Computed values

* ordered Hf0.5Zr0.5O2 in Pc, #7, tantalum incorporated on the hafnium sublattice neighboring scandium incorporated on the hafnium sublattice, polar orthorhombic phase, Hf and Zr in alternate (001) planes, charge +1, spin 1/2, about C1 symmetry, nucleus: Sc with 7 O at 2.11 to 2.42 Å, part of the defect, 2.16 Å from the atom with the most spin: HSE06 (remark: transition-metal guests' couplings missed their lab check) isotropic ⁴⁵Sc hyperfine coupling constant A_iso -14.9 MHz, ⁴⁵Sc dipolar hyperfine coupling constant T (A∥ = a_iso + 2T) -0.33 MHz
* gas-phase oxidative addition WCp2 + HF → WHCp2F: ωB97M-V//ωB97X-D3(BJ) (remark: this method missed its lab check on activation energies; strong spin-orbit coupling is left out) H(TS) − H(separated reactants) at 298 K on the triplet (S = 1) surface 62.6 kJ mol⁻¹